Calculated properties

CuNbMoS4 (Pmm2), (101) surface by r2SCAN -> surface energy γ 1.27 J/m^2
(100) Ca6AlSbO2 surface (Fm-3m) by r2SCAN -> surface energy γ 0.91 J/m^2
(001) CsLiIr4Si4 surface (P4mm) by PBE -> surface energy γ 0.23 J/m^2
(100) Ba2Ir surface (P42/mnm) by PBE -> surface energy γ 0.42 J/m^2
(211) B2 YAl surface by r²SCAN+rVV10 -> surface energy γ 1.41 J/m^2
(110) LuPt surface (Pm-3m) by PBE -> surface energy γ 1.09 J/m^2
(100) AcIn surface (Pm-3m) by r²SCAN+rVV10 -> surface energy γ 1.14 J/m^2
(001) CsOs2P2 surface (I4/mmm) by PBE -> surface energy γ 0.27 J/m^2
(100) Th4C3N surface (Pm-3m) by r2SCAN -> surface energy γ 0.91 J/m^2
(010) KGaI2 surface (Cmcm) by r²SCAN+rVV10 -> surface energy γ 0.15 J/m^2
(01-11) A-type yttrium sesquioxide surface (P-3m1) by r2SCAN -> surface energy γ 1.04 J/m^2 [measured: Y2O3 (cubic, Ia-3): mean surface energy 1.66 J/m² (surface enthalpy)]
(01-11) Sc2AlF9 surface (P-3m1) by r2SCAN (remark: may be polar) -> surface energy γ 0.98 J/m^2
(100) RhPtGe surface (Pnma) by r2SCAN -> surface energy γ 1.57 J/m^2
(211) MoGa4 surface (Im-3m) by r2SCAN -> surface energy γ 1.52 J/m^2
(010) tantalum monoboride surface (Cmcm) by PBE -> surface energy γ 3.80 J/m^2
(103) Ba5Si3 surface (I4/mcm) by PBE -> surface energy γ 0.48 J/m^2
(111) LiAcTe2 surface (Fm-3m), alternate slab termination by r²SCAN+rVV10 -> surface energy γ 0.45 J/m^2
(101) LaAuSb2 surface (P4/nmm) by r²SCAN+rVV10 -> surface energy γ 0.89 J/m^2
Ac2MgNi2 (P4/mbm), (110) surface, no spin by r2SCAN -> surface energy γ 0.87 J/m^2
(105) SrPd2Ge2 surface (I4/mmm) by r²SCAN+rVV10 -> surface energy γ 1.14 J/m^2
(110) ThPtSi surface (I41md) by r²SCAN+rVV10 -> surface energy γ 1.73 J/m^2
A15 Mo3Al (Pm-3n), (221) surface by r2SCAN -> surface energy γ 3.24 J/m^2
Y5Pb3 (P63/mcm), (10-10) surface by PBE -> surface energy γ 1.00 J/m^2
(11-1) CdI surface (C2/m) by r²SCAN+D4 -> surface energy γ 0.15 J/m^2